crystal	symmetry	system	functional	remark	result
reaction H2* → 2 H* on Ru(10-15) precovered with 3.0 tmm per nm²	-	1.35 nm² cell, tmm: trimethylenemethane	optB88-vdW//rev-vdW-DF2	the same calculation in rev-vdW-DF2 missed its lab check on clean surfaces' barriers; the search may have missed a lower arrangement of the layer; no saddle was found on the path	forward barrier on the proposed reaction coordinate, measured from the adsorbed reactant 0.09 eV; highest energy on the proposed pathway, referenced to products adsorbed on separate slabs 0.73 eV; apparent activation energy along the proposed path, relative to the reactant in the gas phase -0.20 eV; change in energy of the proposed path's highest point on going from the clean to the covered surface, both measured from the gas 0.23 eV
freestanding (0001)-oriented film of wurtzite ZnO (P63mc, 7 cation layers thick)	-	2×2 cell, with 2 × (OH⁻ added on the positive face and H⁺ added on the negative face), doped with 1 Be for Zn per 36 Å² cell, dopants in the middle layers	one-shot HSE06 on r2SCAN+rVV10 orbitals and geometries	not checked against measurements; sensitive to the arrangement of H; the k-mesh can miss a band edge	ionization potential of the positively poled surface 5.32 eV; IP (P⁻ surface) 5.54 eV; P+ surface electron affinity 2.84 eV; electron affinity (negative polarization face) 3.06 eV; theoretical electronic band gap (counting any surface states) 2.49 eV
InP	-	Sn<sub>In</sub>–Cd<sub>In</sub> complex, charge 0	r2SCAN	-	P Bader charge (one atom, 1.4 Å from the defect center) -0.81 e; average partial charge from Bader analysis of 4 phosphorus atoms 3.3 Å away from the defect center -0.81 e; average partial charge from Bader analysis of 4 indium atoms 3.6 Å away from the defect center 0.82 e; average partial charge from Bader analysis of 2 phosphorus atoms 4.4 Å away from the defect center -0.82 e; average partial charge from Bader analysis of 4 indium atoms 5.5 Å away from the defect center 0.82 e; In Bader charge (one atom, 6.2 Å from the defect center) 0.82 e
amorphous InGaZn<sub>4</sub>O<sub>7</sub> with an amorphous HfO<sub>2</sub> overlayer	-	O atom (bonded to 3 Hf at 1.96 to 2.17 Å; 3.1 Å from the defect's centre; 5.8 Å into the amorphous HfO2 from the other interface) at an O vacancy (charge +2; 3.7 Å into the amorphous HfO2 from the interface) in a stack	HSE06	one small model of the interface; includes a wider rearrangement of the stack; atoms move off their sites; the defect has rebonded away from its first site	IAO atomic charge of oxygen in the electronic ground state -0.69 e
a-In–Ga–Zn–O with cation ratio In:Ga:Zn = 1:3:6	-	Ga atom (bonded to 4 O; 3.76 Å from the defect) at interstitial H (charge +1; as a hydroxyl; nearest metals Zn at 2.5 Å, Ga at 2.7 Å, In at 2.8 Å, Zn at 3.0 Å and Zn at 3.1 Å)	r2SCAN	not checked against measurements; a learned potential made the glass; without the cell's charged background, about 0.2 eV higher per unit of positive charge; with the core hole its sign may differ	initial-state ΔBE(Ga 1s) vs. the Ga mean in the defect-free film -0.48 eV; ΔE<sub>B</sub>(Ga 1s, initial state) with respect to the same site in the defect-free cell -0.12 eV
gas-phase dissociative electron attachment e⁻ + PtCl2(cod) → PtCl(cod) + Cl⁻	-	cod: 1,5-cyclooctadiene	B2GP-PLYP-D3(BJ)//ωB97X-D3(BJ)	not checked against measurements	thermodynamic threshold energy at 0 K 0.20 eV
cubic RhAl	#221	La<sub>Al</sub>, rich limits set by the pure elements or spontaneous vacancies, ignoring other compounds	optB86b-vdW on r2SCAN geometries	not checked against measurements	solution energy of La under Rh-rich conditions, relative to bulk La 1.25 eV; solution energy of La under Al-rich conditions, relative to bulk La 2.98 eV
single Co adatom on the Al(111) surface alloy with 25 at.% Ag in the outermost layer	-	-	transition-state theory on RPBE with r2SCAN+rVV10's prefactor	not checked against measurements; the adatom is metastable, as it's lower once it enters or rearranges the surface; functionals disagree on its spin; the added element's arrangement is assumed	site-to-site jump frequency per path along the easiest direction at 25 °C 11 s⁻¹; site-to-site jump frequency per path along the easiest direction at 100 °C 2300 s⁻¹; site-to-site jump frequency per path along the easiest direction at 250 °C 970000 s⁻¹; site-to-site jump frequency per path along the easiest direction at 400 °C 2.8e+07 s⁻¹
ordered Hf<sub>0.5</sub>Zr<sub>0.5</sub>O<sub>2</sub>	#7	Si<sub>Hf</sub>–Ga<sub>Hf</sub> complex, polar orthorhombic phase, Hf and Zr in alternate (001) planes, charge -1, C1 symmetry, local vibrational mode: the 3rd highest of 3	HSE06 at r2SCAN's lattice	its lab check passed, but had no case like this	ω<sub>harm</sub> 850 cm⁻¹
a-In–Ga–Zn–O with cation ratio In:Ga:Zn = 10:1:1	-	In atom (bonded to 6 O; 3.89 Å from the defect) at an O vacancy holding one H (charge +1; as H on metal; the missing O was bonded to 2 In and 1 Ga; nearest metals Ga at 2.0 Å, In at 2.3 Å, In at 2.7 Å, Zn at 3.7 Å and Ga at 3.8 Å)	LAK on r2SCAN geometries	such values missed their lab check, which had only other elements; a learned potential made the glass	C_Q(¹¹⁵In) 100 MHz
antipolar orthorhombic Pbca ZrO<sub>2</sub>	-	clamped to the polar phase's (101) plane at -3% biaxial strain, in its own lowest orientation	LDA	not checked against measurements	smallest pseudocubic lattice constant 4.866 Å; b<sub>pc</sub> (a<sub>pc</sub> ≤ b<sub>pc</sub> ≤ c<sub>pc</sub>) 5.011 Å; maximum pseudocubic lattice parameter 5.207 Å
H interstitial in amorphous In-Ga-Zn-O (In:Ga:Zn = 2:2:1)	-	168-atom sample no. 3	HISS	a learned potential made the glass; the activation energy is too high, to judge by measurements	long-range migration barrier from the lowest-energy site, charge state +1 1.36 eV
α-quartz SiO<sub>2</sub>(0001) with 9.7 geminal SiOH/nm²	-	band of the antisymmetric C-H stretch of CH3 bonded to Si (6 modes per cell) at the reacting site after the step O-H* + SiMe3(NMe2) → O-SiMe3* + HNMe2, 1.4 nm² cell	rev-vdW-DF2	such values missed their lab check in r2SCAN+rVV10; the product may have lower forms	intensity-weighted ⟨ν̃_harm⟩ 3011 cm⁻¹
reaction RuCl4* + AlH3* → AlH3Cl* + RuCl3* on the Al/Ru-terminated RuAl(110) surface	-	-	harmonic transition-state theory on r2SCAN+rVV10//rev-vdW-DF2	the same calculation in rev-vdW-DF2 missed its lab check on barriers; only an estimate, as no saddle converged; the slab's lower magnetic state isn't used; further bonds break past the saddle	log10 of the forward rate constant in s⁻¹ at 200 °C, per site at unit coverages 1.3; log10 of the forward rate constant in s⁻¹ at 300 °C, per site at unit coverages 3.3; log10 of the forward rate constant in s⁻¹ at 400 °C, per site at unit coverages 4.8; log10 of the site-normalized backward rate constant in s⁻¹ at unit coverages, 300 °C 7.8
monoclinic HfO<sub>2</sub>	#14	Ta<sub>Hf</sub>–Si<sub>Hf</sub> complex, charge -1, atom: Si with 3 O at 1.75 to 1.81 Å, part of the defect	PBEsol ΔSCF on r2SCAN geometries	such values missed their lab check; the frozen core may make Si's shifts 10 to 20% too large	Si 2p core-level shift with respect to Si_Hf in the 0 charge state -2.87 eV
the aqueous cleavage of the Si-N bond of Si(OPO(OH)2)(OH)2-NHSiH3 (a cluster model of nitride in phosphoric acid) by H3PO4 with H3O⁺	-	3 further explicit waters, etchant at 1 mol/L, its parts already together, an alternative to the lowest path found, associative path	ωB97M-V/SMD//B3LYP-D4	this method missed its lab check; ωB97M-V's Si-N barriers are far below those from measured etch rates	free energy of activation ΔG<sub>act</sub> (25 °C, max. rise from reactants or any prior minimum) 31.3 kJ/mol